[G0W0 with spin-orbit coupling] Hg3Cd4Te6I2 [Cm]: theoretical energy band gap = 1.7 eV
[r2SCAN] TiCu3Au2 [C2/m]: theoretical energy band gap = 0.0 eV
[r2SCAN+U] NaCr3O8 [P21/c]: theoretical energy band gap = 2.0 eV
[HSE06] P3O7 [Pnma]: theoretical energy band gap = 7.1 eV
[r2SCAN] SrTiNb2N5 [Cmcm]: theoretical energy band gap = 0.0 eV
[r2SCANh] Cs2CdGe4 [F-43m]: theoretical energy band gap = 1.6 eV
[r2SCAN+rVV10] CsAu3Sn [Pm-3m]: theoretical energy band gap = 0.0 eV
[r2SCAN] Hf3W2Tc4Zn [P4/mmm]: theoretical energy band gap = 0.0 eV